Simulation summary

With rev-vdW-DF2 on r2SCAN+rVV10 geometries, we obtain for one Co atom on free-standing monolayer 1H-WSe2 with a vacancy of one W and three of its Se neighbours (cut from the upper face) (remark: not checked against measurements; assumes that the spin changes freely; leaving the opening costs more; this method shows no barrier at that structure) a through-sheet diffusion barrier from below, starting at the landing site of -0.03 eV.

Calculations on single Zr adatom on a free-standing pristine 1T-HfS2 monolayer with r2SCAN+rVV10 (remark: not checked against measurements) yield a through-sheet diffusion barrier from where the atom lands of 3.08 eV and a through-sheet diffusion barrier from the deepest site of 3.15 eV.